Simulation summary

formula, space group, functional, remark, result
MgPtPdSi (magnesium platinum palladium silicide), F-43m, SevenNet-l3i5 (machine-learned potential), -, elastic constant C11 118.1 GPa; elastic constant C12 141.2 GPa; elastic constant C44 -0.62 GPa
CaNaSCl, R3m, rVV10, doubtful: the cell is unstable against strain in DFT, elastic constant C11 65.48 GPa; elastic constant C12 19.14 GPa; elastic constant C13 12.12 GPa; elastic constant C33 61.25 GPa; elastic constant C44 -6.84 GPa
intermetallic Ta2Pd, I4/mmm, PET-OMat-S (machine-learned potential), doubtful: the cell is unstable against strain in DFT, elastic constant C11 282.1 GPa; elastic constant C12 120.4 GPa; elastic constant C13 153.3 GPa; elastic constant C33 270.1 GPa; elastic constant C44 52.17 GPa
SrTiO3 (strontium titanium oxide), R-3c, PBEsol, doubtful: the cell is unstable against strain in DFT, elastic constant C11 255.5 GPa; elastic constant C12 198.1 GPa; elastic constant C13 105.4 GPa; elastic constant C33 317.8 GPa; elastic constant C44 67.81 GPa
ordered YCl1.5I1.5, P-6, PET-MAD-S 1.6 (machine-learned potential), doubtful: it relaxed to a cell whose proportions differ from the given one's by over 8%, elastic constant C11 7.42 GPa; elastic constant C12 8.12 GPa; elastic constant C13 15.86 GPa; elastic constant C33 86.31 GPa; elastic constant C44 17.33 GPa
In2Ga2NAs3, P3m1, PBEsol, doubtful: the cell is unstable against strain in DFT, elastic constant C11 38.23 GPa; elastic constant C12 103.3 GPa; elastic constant C13 44.06 GPa; elastic constant C33 143.8 GPa; elastic constant C44 25.98 GPa
NaRbSeO4, I-4, SevenNet-l3i5 (machine-learned potential), -, elastic constant C11 35.72 GPa; elastic constant C12 17.32 GPa; elastic constant C13 17.42 GPa; elastic constant C33 22.98 GPa; elastic constant C44 -5.44 GPa
TaNbAgNi, P4mm, PET-OMat-S (machine-learned potential), -, elastic constant C11 166.9 GPa; elastic constant C12 193.8 GPa; elastic constant C13 128.9 GPa; elastic constant C33 187.1 GPa; elastic constant C44 64.58 GPa
intermetallic ZrAuAl2, P4/mmm, EAM (force field), doubtful: it relaxed to a cell whose proportions differ from the given one's by over 8%, elastic constant C11 100.2 GPa; elastic constant C12 106.2 GPa; elastic constant C13 76.47 GPa; elastic constant C33 88.66 GPa; elastic constant C44 16.60 GPa
LaGa2Ge2, I4/mmm, PET-OMAD-S (machine-learned potential), -, elastic constant C11 69.25 GPa; elastic constant C12 64.86 GPa; elastic constant C13 48.66 GPa; elastic constant C33 119.2 GPa; elastic constant C44 6.36 GPa
CrAs2, P63/mmc, optB88-vdW+U, -, elastic constant C11 81.80 GPa; elastic constant C12 107.7 GPa; elastic constant C13 53.86 GPa; elastic constant C33 259.3 GPa; elastic constant C44 49.69 GPa
Mg2Cu3Sb (magnesium copper antimonide), P-3m1, PET-MAD-S 1.6 (machine-learned potential), -, elastic constant C11 128.6 GPa; elastic constant C12 68.14 GPa; elastic constant C13 50.13 GPa; elastic constant C33 115.5 GPa; elastic constant C44 13.05 GPa
B5N2As2Sb, R3m, MACE-MPA-0 (machine-learned potential), doubtful: the cell is unstable against strain in DFT, elastic constant C11 102.2 GPa; elastic constant C12 210.2 GPa; elastic constant C13 103.6 GPa; elastic constant C33 392.5 GPa; elastic constant C44 48.29 GPa
intermetallic IrGa, P63/mmc, PBEsol, doubtful: the cell is unstable against strain in DFT, elastic constant C11 130.1 GPa; elastic constant C12 216.3 GPa; elastic constant C13 182.7 GPa; elastic constant C33 329.6 GPa; elastic constant C44 142.7 GPa
Mg6HgO7 (magnesium mercury oxide), R-3m, PBEsol, doubtful: the cell is unstable against strain in DFT, elastic constant C11 289.7 GPa; elastic constant C12 88.38 GPa; elastic constant C13 79.46 GPa; elastic constant C33 325.9 GPa; elastic constant C44 -2259 GPa
CaCu2SiTe4, I-42m, LDA, doubtful: the cell is unstable against strain in DFT, elastic constant C11 68.88 GPa; elastic constant C12 57.37 GPa; elastic constant C13 44.88 GPa; elastic constant C33 51.05 GPa; elastic constant C44 -24.28 GPa